Computed values

CCHC adsorbed on Rh(111) precovered with 4.0 CH3C per nm², 1.01 nm² cell / rev-vdW-DF2 / shortest C–Rh bond length between adsorbate and surface: 1.94 Å / C–C bond distance in the adsorbate: 1.45 Å / internal C-H bond length of the adsorbate: 1.10 Å